Computed values

Compound; Symmetry; Case; Functional; Remark; Result
amorphous oxide of In and Zn in the atomic ratio 1:3; -; "O atom (bonded to 1 In and 3 Zn; 3.95 Å from the defect) at interstitial H (charge +1; as a hydroxyl; nearest metals Zn at 2.3 Å, Zn at 2.4 Å, In at 2.6 Å, In at 2.8 Å and In at 2.9 Å)"; HSE06 on r²SCAN geometries; "such values missed their lab check; a learned potential made the glass"; ¹⁷O C_Q 2.16 MHz
4H-carborundum; -; pair made of Si-site Al and C-site B (Al_Si–B_C), 4H polytype, charge -1, spin 1/2, on the hexagonal site of Si and the quasi-cubic site of C, about Cs symmetry, nucleus: C with 3 Si at 1.85 to 1.86 Å and 1 Al at 1.96 Å, 3.27 Å from the atom with the most spin, mean of 2 alike; r²SCAN on HSE06 geometries; in a test radical the isotropic part was over 25% off the all-electron value; "¹³C Fermi contact term a 14.5 MHz; axial component b of the carbon-13 hyperfine tensor (A∥ = a + 2b) 4.97 MHz"
otherwise H-covered Ge(110); -; reaction In(CH3)3(g) → In(CH3)2* + CH3* (dissociative adsorption) at two bonded surface atoms (bare Ge and bare Ge), 1.36 nm² cell; r²SCAN+rVV10; -; "product-state bond length of the newly formed In–Ge bond 2.67 Å; product-state bond length of the newly formed C–Ge bond 1.97 Å"
HfO2; Pca21; Fe on Hf's site; r²SCAN with HSE06 band edges; this method missed its lab check on levels; "zero-phonon transition energy for hole capture by the q = -2 defect 3.60 eV; reorganisation energy λ for hole capture by a centre of charge -2 0.86 eV; average phonon energy for hole capture in charge state -2 68 meV; Huang–Rhys factor (lower bound) for hole capture in the -2 charge state 12.7; classical activation barrier to radiationless hole capture at a centre of charge -2 2.18 eV; PL band width W(300 K) for hole capture by the -2 state 0.61 eV"
AlN (aluminium nitride); -; Al-site Ag (Ag_Al), 1 × 10^20 defects per cm^3, each with charge +1 and 3 unpaired electrons, no phonon scattering by free carriers; PBEsol (partly with r²SCAN force constants) + T-matrix and Boltzmann transport; "the same calculation in r2SCAN missed its lab check on dopants that give free carriers; the defect's scattering is probably a little low; leaves out scattering by the defect's spin or reorientation; from a small supercell, whose images affect the defect strongly"; "average defect scattering rate of 2 THz phonons from the force-constant difference alone 0.69 ns⁻¹; average defect scattering rate of 3 THz phonons from the force-constant difference alone 4.2 ns⁻¹; average defect scattering rate of 4 THz phonons from the force-constant difference alone 21 ns⁻¹; average defect scattering rate of 6 THz phonons from the force-constant difference alone 160 ns⁻¹; average defect scattering rate of 8 THz phonons from the force-constant difference alone 110 ns⁻¹; average defect scattering rate of 12 THz phonons from the force-constant difference alone 94 ns⁻¹"
hydroxylated β-Ga2O3(010) (5.8 nm⁻² terminal OH, 5.8 nm⁻² bridging OH); -; etch step *Ga + *OH + HI(g) → *Ga-I + H2O(g) (HI turning OH into H2O), 1.37 nm² surface cell; HSE06-D3(BJ)//r²SCAN+rVV10; "not checked against measurements; a barrierless path may exist; a higher saddle may lie on the way; the saddle covers only a later part of the step"; "barrier height above the first point on the reaction path 0.26 eV; TS energy relative to isolated reactants -1.10 eV"
bare alpha-Al2O3 (0001); -; "F atom (bonded to Ta; one of 2 alike) of intact adsorbed TaF5, 0.73 nm⁻² coverage"; PBEsol ΔSCF on r²SCAN+rVV10 geometries; not checked against measurements; ΔBE F 1s vs. gaseous TaF5 reference averaged over 5 F atoms bonded to Ta -3.20 eV
MoS2; P63/mmc; 2H polytype, in tension along [10-10], other stresses relaxed; r²SCAN+rVV10; -; "tensile stress (true) at 15% extension 21.3 GPa; tensile stress (true) at 17.5% extension 23.1 GPa; tensile stress (true) at 20% extension 24.6 GPa; tensile stress (true) at 22.5% extension 25.5 GPa; tensile stress (true) at 25% extension 26.0 GPa; tensile stress (true) at 27.5% extension 25.9 GPa"
(In, Mo) co-doped anatase TiO2 (2 In_Ti + 1 Mo_Ti in 16 f.u.); -; lowest-energy arrangement identified, zero stress, space group P-4m2, ideal anatase cell setting with a ≤ b; LDA; "not checked against measurements; functionals disagree on whether it's polar; includes local shifts around the defects"; ionic polarisation using formal charges 0.0 μC cm⁻²
hydroxylated wurtzite ZnO(10-10), with 3.0 terminal OH, 3.0 bridging OH and 3.0 H2O per nm²; -; reaction O-H* + Sn(NMe2)4 → O-Sn(NMe2)3* + HNMe2 (first ligand exchange), 1.34 nm² cell; r²SCAN+rVV10; -; product-state bond length of the newly formed Sn–O bond 2.10 Å
a-InGaZnO4 (6.9 OH/nm²); -; band of the O-H stretch of weakly hydrogen-bonded OH bonded to Ga and In (one mode per cell) at the reacting site after the step O-H* + Si2Cl6 → O-Si(SiCl3)Cl2* + HCl (SiCl3 = trichlorosilyl), cell area 1.2 nm²; PBEsol; "not checked against measurements; one small patch, and a learned potential made the glass; the product may have lower forms; rough, from few k-points"; in-plane IR intensity per cell (x + y) 470 km/mol
InGaZnO4 (R3m) with Re on 11.1% of the In sites (1.4×10²¹ cm⁻³); -; crystal with Ga and Zn in separate layers, periodic array of neutral dopants, at the undoped r2SCAN lattice, no spin-orbit coupling; TASK on r²SCAN geometries; "not checked against measurements; one dopant per cell can't show mixed charge states"; free-electron-to-donor ratio n/ND 1
reaction 5 Al(CH3CH(CH2)CH3)3(g) + TiI4(g) → TiAl(s) + 4 Al(CH3CH(CH2)CH3)2I(g) + 7 CH3C(CH2)CH3(g) + 7/2 H2(g); -; -; rev-vdW-DF2; this method missed its lab check, putting depositions too far uphill; "electronic contribution to the reaction energy 4.12 eV; free energy change of the reaction at 200 °C, 1 bar of each gas -3.05 eV; free energy change of the reaction at 300 °C, 1 bar of each gas -4.34 eV; free energy change of the reaction at 400 °C, 1 bar of each gas -5.63 eV"
Zn4SeS3; No. 215; O interstitial (O_i), alloy with ordered site occupancies; DD-RSH-CAM; "a lower state may be missing; this method missed its lab check"; "maximum stable charge state, q_max 2 e; lowest stable defect charge state -2 e"
sinoite (disilicon dinitride oxide); -; pair made of Si-site Al and Si-site Al (Al_Si–Al_Si), 0 charge state, S = 1, near-C1 symmetry; PBEsol on HSE06 geometries; -; "spin population summed over all Al atoms 0.00 electrons; spin population summed over all N atoms 1.77 electrons; spin population summed over all O atoms 0.22 electrons; spin population summed over all Si atoms 0.01 electrons"
C-type yttrium sesquioxide; -; Y-site Ge (Ge_Y), Y site, CN = 6 (O), d_avg = 2.28 Å, M = 0 μB (q = -1), 1 μB (q = -2), metastable at q = -1; DD-r²SCAN; -; "(-1/-2) double acceptor level above the valence band 5.54 eV; (-1/-2) double acceptor level below the conduction band 1.28 eV"
amorphous In-Ga-Zn oxide (In:Ga:Zn = 5:1:3); -; "O atom (bonded to 4 In; 3.86 Å from the defect) at interstitial H (charge +1; as a hydroxyl; nearest metals In at 2.5 Å, Ga at 2.5 Å, Zn at 2.9 Å, In at 2.9 Å and In at 3.1 Å)"; LAK on r²SCAN geometries; "such values missed their lab check; a learned potential made the glass; includes a lasting rearrangement of the glass"; ¹⁷O C_Q 1.06 MHz
monoclinic zirconium(IV) oxide; No. 14; pair made of Zr-site Ca and the H interstitial (Ca_Zr–H_i), charge 0, spin 1/2, about C1 symmetry, nucleus: Zr with 7 O at 2.07 to 2.23 Å, 3.56 Å from the atom with the most spin, mean of 2 alike; HSE06; "this charge is never the stable one; the isotropic part is numerically unsure by about 3 MHz; the isotropic part lacks core polarization"; ⁹¹Zr isotropic hyperfine coupling constant 4.18 MHz
amorphous phase of In-Ga-Zn-O with 1:3:6 cation stoichiometry; -; Ga atom (bonded to 4 O at 1.80 to 1.88 Å), quenched structure 8, no defects; r²SCAN with semicore states; "such values missed their lab check; a learned potential made the glass"; gallium-71 quadrupolar coupling C_Q -17.2 MHz
splitting of the silicon–hydrogen bond of Si(OSiH3)2(SiH3)–H (a cluster mimicking the native oxide film on silicon) by NH2O⁻ in water; -; 3 additional explicit H₂O, etchant at 1 mol L⁻¹, associative reaction path; r²SCAN-D4/SMD//B3LYP-D4; this method missed its lab check; "activation free energy at 25 °C (largest rise from the reactants or any earlier minimum) 40.6 kJ mol⁻¹; log10 of the Eyring rate constant per bond (s⁻¹) at 25 °C and 1 M etchant 5.7"
interstitial H near the GeO2/Ge(111) interface; -; host a-GeO2, depth from interface 1: 1.5 Å, bonded neighbors: 1 O at q = +1, 1 O at q = -1; HSE06; "one site in one model; the H stays a proton, with its electrons on the stack's own atoms; this method missed its lab check"; "energy of the +1/0 charge transition level above the valence-band maximum of germanium 0.54 eV; energy from the +1/0 defect level up to the conduction band minimum of germanium 0.12 eV; E(+1/0) − EV, with EV of amorphous GeO2 3.88 eV; separation between the amorphous GeO2 conduction-band edge and the +1/0 trap level, EC − Et 1.30 eV; energy of the 0/-1 charge transition level above the valence-band maximum of germanium 0.61 eV; energy from the 0/-1 defect level up to the conduction band minimum of germanium 0.05 eV"
2H-WSe2 (P63/mmc) with Br on 6.25% of the Se sites (2.0×10²¹ cm⁻³); -; bulk layered crystal, periodic array of neutral dopants, at the undoped r2SCAN+rVV10 lattice, no spin-orbit coupling; TASK on r²SCAN+rVV10 geometries; "not checked against measurements; the sampled k-points may miss some valleys"; Fermi energy above the conduction band edge for jellium doping of the pure host to the same electron density 0.233 eV
amorphous SiO2 with 1.4 free OH per nm²; -; one impact of a neutral 25 eV Kr atom, incident along the normal, aimed at a point 0.1 Å from the highest Si atom, on a line that passes 1.28 Å from O at the top and 1.96 Å from H 0.1 Å above the top, slab at 0 K; r2SCAN; "not checked against measurements; one trajectory, not a mean; a learned potential made the glass"; post-impact energy of the relaxed slab and all species leaving it, kinetic energy excluded, with respect to the original slab and the isolated projectile 3.68 eV
solid C4HF10Sb (SMILES FC(F)(F)[C](F)(F)[SbH][C](F)(F)C(F)(F)F); -; ordered representation of a disordered molecular crystal, in space group P21/c, primitive cell containing 4 formula units; rev-vdW-DF2; "this method missed its lab check on differences between like compounds; this functional's sublimation energies depend on the pseudopotentials"; "electronic sublimation energy (no vibrational corrections) 62.8 kJ mol⁻¹; ΔH_subl at T = 298 K 58.1 kJ mol⁻¹; intermolecular cohesive energy (molecules fixed in their crystal conformation) 64.0 kJ mol⁻¹; single-molecule energy change on optimisation in vacuo from the solid-state geometry -1.2 kJ mol⁻¹"